First-principles data

compound  space group  case  functional  isotropic ¹³C hyperfine coupling constant [MHz]  ¹³C anisotropic hyperfine parameter b (A∥ = a + 2b) [MHz]  spin-up minus spin-down electron count in the atom's Voronoi cell [electrons]  s-projected spin magnetization within the atom's PAW sphere [electrons]  PAW-sphere p spin population of the atom [electrons]
4H-SiC  P63mc  Mg on Si's site next to Ti on Si's site, 4H polytype, charge -1, spin 1/2, on the quasi-cubic site of Si and the quasi-cubic site of Si, about C1 symmetry, nucleus: C with 3 Si at 1.85 to 1.87 Å and 1 Mg at 2.18 Å, with the most spin  HSE06  48.2  52.5  0.558  0.017  0.296